DFT results

P-62m TaN(10-11) on Fm-3m PtSn2(111)
functional: r2SCAN+rVV10
work of separation: 1.44 J/m²
shortest distance across: 2.12 Å
contact potential: -0.250 eV

monoclinic Bi₂O₃(010)/cubic BeSe(100) interface
functional: r2SCAN+rVV10
work of separation: 1.13 J/m²
shortest distance across: 1.49 Å
interface dipole: -1.44 eV

cubic PtAs₂(110)/tetragonal CuInS₂(101) heterojunction
functional: r2SCAN+rVV10 with HSE06 band edges
valence offset (film less substrate): 0.289 eV

rhombohedral Sr₃V₂O₈(0001) covered by cubic PrMg(111)
functional: r2SCAN+rVV10 with HSE06 band edges
remark: this method failed a lab check: a barrier's change between two metals on one substrate; 4f levels left out
electron barrier: 0.557 eV
hole barrier: 4.68 eV

InSe(0001) (P6̄m2)/hexagonal GaS(0001) interface
functional: r2SCAN+rVV10
work of separation: 0.199 J/m²
shortest distance across: 3.59 Å
interface dipole: 0.0711 eV

monoclinic ZrS₃(001)/tetragonal LiOH(001) interface
functional: r2SCAN+rVV10
work of separation: 0.242 J/m²
shortest distance across: 2.67 Å
interface dipole: 0.301 eV

cubic PtIn₂(111)/W(100) (Im3̄m) interface, lattice match 4
functional: r2SCAN+rVV10
work of separation: 2.93 J/m²
shortest distance across: 2.67 Å
contact potential: -0.259 eV

hexagonal YB₂(101̄1)/cubic HfC(100) interface
functional: r2SCAN+rVV10
work of separation: 2.17 J/m²
shortest distance across: 1.67 Å
contact potential: -0.910 eV

P63/mmc Al5C3N(0001) on Pnma GeSe(100)
functional: r2SCAN+rVV10
work of separation: 0.572 J/m²
shortest distance across: 2.79 Å
interface dipole: -0.0563 eV

rhombohedral BiAlO₃(112̄0) covered by cubic Ta(110)
functional: r2SCAN+rVV10 with HSE06 band edges
remark: this method failed a lab check: a barrier's change between two metals on one substrate
electron barrier: 0.720 eV
hole barrier: 2.96 eV

rhombohedral NaTmS₂(101̄4)/cubic Si(110) interface, lattice match 3
functional: r2SCAN+rVV10
work of separation: 0.765 J/m²
shortest distance across: 2.26 Å
interface dipole: -1.63 eV

hexagonal CrSb(101̄0)/cubic TlBr(100) interface
functional: r2SCAN+rVV10
shortest distance across: 3.06 Å
interface dipole: 0.912 eV